formula, space group, case, method, remark, result
Ni2PtPd, R-3m, -, PBEsol, -, electronic DOS in a window of about ±0.2 eV centered on the Fermi energy 1.609 states/eV per atom; mean magnitude of the group velocity on the Fermi surface 2.797 10⁵ m/s; spin polarization near E_F -75.08 %; maximum spin magnetic moment on a single atom 0.800 Bohr magnetons
1T-NbSe2, P-3m1, -3% biaxial strain in the (0001) plane, GFN1-xTB (tight binding), -, electronic DOS in a window of about ±0.2 eV centered on the Fermi energy 1.144 states/eV per atom; mean magnitude of the group velocity on the Fermi surface 2.420 10⁵ m/s
NbAlN, P4/nmm, -, r²SCAN, -, electronic DOS in a window of about ±0.2 eV centered on the Fermi energy 0.349 states/eV per atom
NbTiN2, P-6m2, at 4 GPa, r²SCAN, -, electronic DOS in a window of about ±0.2 eV centered on the Fermi energy 0.450 states/eV per atom; mean magnitude of the group velocity on the Fermi surface 3.686 10⁵ m/s
SnSb, Pmna, -3% biaxial strain parallel to (001), PBEsol, "doubtful: the k-mesh, or the interpolation on it, may be too coarse", electronic DOS in a window of about ±0.2 eV centered on the Fermi energy 0.506 states/eV per atom
SnNbPb2O6, I4mm, -, LDA, -, electronic DOS in a window of about ±0.2 eV centered on the Fermi energy 0.473 states/eV per atom
MoTaSSe3, P3m1, -, PBE, -, electronic DOS in a window of about ±0.2 eV centered on the Fermi energy 0.431 states/eV per atom
NbHf2CN2, Immm, -, r2SCAN+rVV10, -, electronic DOS in a window of about ±0.2 eV centered on the Fermi energy 0.291 states/eV per atom
B2 RuSc, Pm-3m, under uniaxial strain of +1.5% in the [110] direction, PBEsol, -, electronic DOS in a window of about ±0.2 eV centered on the Fermi energy 0.909 states/eV per atom; mean magnitude of the group velocity on the Fermi surface 5.239 10⁵ m/s; strain-induced change in total energy 1.580 meV per atom; uniaxial stress σ (positive in tension) 2.218 GPa
Li3Al2, R-3m, +1% biaxial strain in the (0001) plane, PBEsol, -, "electronic DOS in a window of about ±0.2 eV centered on the Fermi energy 0.199 states/eV per atom; strain-induced change in total energy 1.297 meV per atom; average in-plane normal stress (+ tensile, − compressive) 1.249 GPa"
C54 NbSi2, -, -, r²SCAN, -, electronic DOS in a window of about ±0.2 eV centered on the Fermi energy 0.284 states/eV per atom
D022 Ga3Ta, -, at 9 GPa, PBE, -, electronic DOS in a window of about ±0.2 eV centered on the Fermi energy 0.174 states/eV per atom; ρ_0 × λ (∥ c) 33.54 10⁻¹⁶ Ω m²
Cu3AgCo2, Pm, using the Pt2AgCu3 cell parameters, PBEsol, -, electronic DOS in a window of about ±0.2 eV centered on the Fermi energy 0.924 states/eV per atom; spin polarization near E_F -62.95 %; maximum spin magnetic moment on a single atom 1.753 Bohr magnetons
AlB3Sb4, P-6m2, -, r2SCAN+rVV10, -, electronic DOS in a window of about ±0.2 eV centered on the Fermi energy 0.285 states/eV per atom
RuPt2Ni2Si4, P3m1, -, RPBE, -, electronic DOS in a window of about ±0.2 eV centered on the Fermi energy 0.438 states/eV per atom
Ge3C, P2/m, -, PBE+rVV10L, -, electronic DOS in a window of about ±0.2 eV centered on the Fermi energy 0.156 states/eV per atom